Simulation summary

Task: estimate the DFT-r2SCAN result for Al2 B7 Be1 Ho2 [Amm2, No. 38].
Answer: E<sub>f</sub> -0.49 eV per atom

Task: estimate the DFT-r2SCAN result for an In1 Sn4(10-10) slab [P6/mmm, No. 191].
Answer: vacuum work function 4.13 eV

Task: estimate the r2SCAN+U result for Cr1 Hf1 O6 Sb1 [P4<sub>2</sub>nm, No. 102] (remark: without scattering by spins).
Answer: κ<sub>ph</sub>,a (300 K, r2SCAN+U BTE) 17.34 W/(m·K), b-axis κ<sub>L</sub> at 300 K from the phonon BTE with r2SCAN+U 17.34 W/(m·K), κ<sub>ph</sub> ∥ c (300 K, BTE, r2SCAN with Hubbard U) 18.65 W/(m·K), maximum directional κ<sub>L</sub> at 300 K from the r2SCAN+U phonon Boltzmann transport equation 18.65 W/(m·K) and orientation-averaged κ<sub>ph</sub> at 300 K with all elements monoisotopic (Boltzmann transport, r2SCAN with a Hubbard U correction) 17.94 W/(m·K)

Q: What does r2SCAN, with independent particles give for Ta2Mn3Si [P63/mmc]?
A: The k (film, λ = 193 nm) is 2.31, the thin-film refractive index (n) at λ = 193 nm is 1.72 and the absorber thickness for OD = 3 at λ = 193 nm is 46 nm.